Computed values

* C_O near the a-Al2O3/a-In3GaZn2O8 interface, 0.3 Å into the amorphous Al2O3 from interface 1: r2SCAN (remark: one site in one model; one charge is only metastable; includes a wider rearrangement of the stack; an unsure charge correction; the same calculation in HSE06 missed its lab check) +6/+4 CTL referenced to the VBM of amorphous In3GaZn2O8 1.74 eV
* Ge on In's site near the interface of amorphous HfO2 on amorphous In3GaZn2O8, 0.7 Å into the amorphous In3GaZn2O8 from interface 2, at a site bonded to 6 O: HSE06 (remark: one site in one model; one charge is only metastable; this method missed its lab check) +1/0 CTL referenced to the VBM of amorphous In3GaZn2O8 3.81 eV, (+1/0) charge transition level below the CBM of amorphous In3GaZn2O8 -1.54 eV, +1/0 CTL referenced to the VBM of amorphous HfO2 3.80 eV, (+1/0) charge transition level below the CBM of amorphous HfO2 1.76 eV, +1/-1 CTL referenced to the VBM of amorphous In3GaZn2O8 3.28 eV, (+1/-1) charge transition level below the CBM of amorphous In3GaZn2O8 -1.01 eV